DFT results

YZr2Pd9 (P4/mmm), neutral Zr-on-Pd antisite (site 1 of 4), 24-atom cell by GGA-PBEsol => N(E) within ~0.4 eV of EF 0.425 states/eV per atom
monoclinic Ta2CoSi2 (C2/m, no. 12), cobalt-site platinum, sublattice concentration 1/6 by HSE12s => N(E) within ~0.4 eV of EF 0.307 states/eV per atom